Mo4Ru5Al (P4/mmm) was studied in OFR2, where its density of states N(E) averaged over approximately EF ± 0.2 eV equals 0.969 states/eV per atom.